Calculated properties

| Compound | Symmetry | Case | Functional | Remark | Result |
|---|---|---|---|---|---|
| V2FeNiSn2 | No. 122 | - | MACE-MPA-0 (machine-learned potential) | - | volume 17 Å³ per atom |
| Mg5Pt3 | I4/mcm | - | rMS-RPBEl | doubtful: it includes the strain energy of another functional's geometry | formation energy -0.7 eV per atom |
| (110)-oriented MnCo3Ga4 surface | No. 123 | 5.9 Å thin film | HSEsol | doubtful | magnetic moment 1.0 μB per atom |
| Co2PtNi9 | No. 123 | - | GGA-PBEsol | - | lattice constant a 3.518 Å; lattice constant c 10.50 Å |
| Ga4Al4PAs7 | R3 | Ge substituting for Al (site 2 of 2), 1 in 8 | r²SCAN+D3(BJ) | - | largest spin moment on one atom 0.103 μB |
| Ca2Y4AlGaO2 | I4/mmm | - | LDA | - | volume 20 Å³ per atom |
| TiTa2Si2 | P4/mbm | Al substituting for Si, 1 in 12 | GGA-PBEsol | - | substitution energy 1.1 eV |
| (001)-oriented TaNiB surface | No. 63 | 9.1 Å thin film | SG4 | - | work function 4.4 eV |
| Au5CuBi4 | - | film with its surfaces parallel to the (110) planes, about 12 Å thick, with antimony in place of the outermost bismuth | HSE | - | work function 4.6 eV |
| Fe4PtPd2Ni3 | P4mm | - | PBEsol+DMFT | - | largest lasting moment of a d shell in the paramagnet 2.574 μB; largest instantaneous moment of a d shell 2.795 μB |
| (100)-oriented NbPt3 surface | No. 59 | 6.8 Å thin film | PET-MAD-S 1.6 (machine-learned potential) | - | surface energy 2.0 J/m² |
| Ca2La3Sn3 | P63/mcm | neutral H interstitial, 32-atom cell | vdW-DF-cx | - | density of states within about 0.4 eV of the Fermi level 0.506 states/eV per atom |
| Sn2S3Se | No. 8 | As_S center (site 3 of 3), 5.56% As substitution | r²SCAN+D3(BJ) | - | lattice constant a 13.52 Å; lattice constant b 3.729 Å; lattice constant c 6.442 Å; mean distance from the doped site to its 3 nearest neighbours 2.674 Å; change in volume per atom -0.574 % |
| (100)-oriented CuAsSe2 surface | No. 33 | 11.4 Å thin film | LDA | doubtful: it includes the strain energy of another functional's geometry | surface energy 0.3 J/m² |
| (110)-oriented Zr2CrZn surface | No. 123 | 4.6 Å thin film | GGA-PBEsol | - | density of states within about 0.2 eV of the Fermi level 1.152 states/eV per atom; spin polarisation near the Fermi level -16.34 %; largest spin moment on one atom 1.091 μB |
| PbGaF5 | No. 15 | - | AM05 | - | hole mass (harmonic mean over directions) 2.309 m_e |